{"formula": "α-Al₂O₃", "case": "nickel interstitial, charge +3, spin 1/2, about Ci symmetry, nucleus: Ni with 6 O at 1.85 to 1.98 Å and 2 Al at 2.27 to 2.28 Å, part of the defect and with the most spin", "xc": "DD-PBE0 on HSE06 geometries", "remark": "not checked against measurements", "quadrupole coupling eQVzz/h of ⁶¹Ni [MHz]": -50.6}
{"formula": "anatase TiO₂", "case": "nickel at the titanium position, charge +2, spin 1, about C2 symmetry, nucleus: Ni with 6 O at 1.84 to 1.86 Å, part of the defect, 1.84 Å from the atom with the most spin", "xc": "hybrid DFT (HSE06)", "remark": "not checked against measurements; a lower, rearranged state exists", "quadrupole coupling eQVzz/h of ⁶¹Ni [MHz]": -14.9, "field-gradient asymmetry η": 0.21}
{"formula": "Si2N2O", "sg": "Cmc21", "case": "Ni on Si's site, charge -1, spin 3/2, about C1 symmetry, nucleus: Ni with 1 O at 1.78 Å and 3 N at 1.87 to 1.88 Å, part of the defect and with the most spin", "xc": "r2SCAN on HSE06 geometries", "remark": "not checked against measurements", "quadrupole coupling eQVzz/h of ⁶¹Ni [MHz]": 18.7}
{"formula": "monoclinic ZrO2", "sg": "P21/c", "case": "Ni on Zr's site, charge -2, spin 1, about C1 symmetry, nucleus: Ni with 5 O at 1.98 to 2.27 Å, part of the defect and with the most spin", "xc": "r2SCAN on HSE06 geometries", "remark": "not checked against measurements; the sign means little, as η is near 1", "quadrupole coupling eQVzz/h of ⁶¹Ni [MHz]": 7.15}
{"formula": "hexagonal La2O3", "sg": "P-3m1", "case": "Ni on La's site, charge -1, spin 1, about C3v symmetry, nucleus: Ni with 4 O at 2.00 to 2.03 Å, part of the defect and with the most spin", "xc": "DD-PBE0 on HSE06 geometries", "remark": "not checked against measurements", "quadrupole coupling eQVzz/h of ⁶¹Ni [MHz]": 17.4}